Q: What does r²SCAN+rVV10 give for InZnPTe [Pmn2_1]?
A: The magnetic moment is 0.00 Bohr magnetons per atom.